DFT results

Al₈N₄P₂SbAs (Cm, No. 8) by r2SCAN (remark: doubtful: the result may have an error that comes from the set-up or the analysis) => mean first-shell distance ⟨R⟩ for the Al site 2.108 Å
TiMnF₆ (P-1, No. 2), (010)-plane biaxial strain: -2% by HSE06 => net spin moment 0.00 μB per atom
Ni₃Ta₂ (P4/nmm, No. 129), (001)-plane biaxial strain: -0.5% by SevenNet-l3i5 (machine-learned potential) => E(ε) − E(0) 0.394 meV per atom, mean in-plane normal stress in the tension-positive convention -0.928 GPa
AgHF2 (P63/mmc), +2.4% biaxial strain in the (0001) plane, other dimensions held by WC => calculated lowest direct band-gap energy E_dir 1.706 eV
alpha-CO (P2₁3, No. 198), -3.6% uniaxial strain parallel to [001] by r²SCAN+D3(BJ) => 50th-percentile optical transition energy 10.91 eV, σ (uniaxial, tension positive) -0.064 GPa
TaAs₂ (C2/m, No. 12), +0.75% shear deformation between [010] and [001] by r2SCAN => E(ε) − E(0) 0.330 meV per atom, stress in shear 0.794 GPa
Ni₂Ir₂Ge₃Si (Pm, No. 6) by LDA => DOS within ~0.2 eV of EF 0.269 states/eV per atom
AlSn₅Co₆ (Cmmm, No. 65), FM spin arrangement by HSE06 (remark: doubtful: it relaxed to a cell whose proportions differ from the given one's by over 8%) => DOS within ~0.4 eV of EF 0.198 states/eV per atom, near-EF spin polarization 12.87 %, maximum spin magnetic moment on a single atom 1.261 Bohr magnetons
Cu₈Ru (I4/mmm, No. 139) by PET-OMat-S (machine-learned potential) (remark: without LO-TO splitting) => highest optical phonon frequency at Γ 222 cm^-1
Ti₃MoS₆Se₂ (C2/m, No. 12) by r2SCAN => DOS within ~0.4 eV of EF 0.432 states/eV per atom
ordered Ta₀.₂₅Nb₀.₇₅P₂ (P1, No. 1), (001)-plane biaxial strain: +2.4% by PBEsol => E(ε) − E(0) 17.26 meV per atom, mean in-plane normal stress in the tension-positive convention 7.173 GPa
In₂KCsF₆ (R3, No. 146), (10-10)-plane biaxial strain: +2.4%, cell clamped out of plane by PBEsol (remark: doubtful) => electron effective mass m* 0.69 m0